compound & space group & system & method & result \\
\hline
ordered Mg$_{4.5}$Cd$_{0.5}$In & P-3m1 & - & DFT-PBEsol & D(E) averaged from about 0.4 eV below to about 0.4 eV above E$_F$ 0.414 states/eV per atom \\
TiCrSi4C6 & Pmm2 & - & DFT-PBEsol & D(E) averaged from about 0.4 eV below to about 0.4 eV above E$_F$ 0.261 states/eV per atom; spin polarization near E$_F$ 21.16 %; G$_{Hill}$ 93.61 GPa; VRH Young's modulus 242.9 GPa; maximum spin magnetic moment on a single atom 0.931 μB; ν$_{VRH}$ 0.297 \\
Pb$_5$SnS$_5$Te & P3m1 & -2% biaxial strain in the (11-20) plane & r2SCAN+rVV10 & D(E) averaged from about 0.4 eV below to about 0.4 eV above E$_F$ 0.048 states/eV per atom \\
MoAs$_2$ & Pa-3 & - & DFT (LDA) & D(E) averaged from about 0.4 eV below to about 0.4 eV above E$_F$ 0.980 states/eV per atom; spin polarization near E$_F$ 25.57 %; maximum spin magnetic moment on a single atom 1.290 μB \\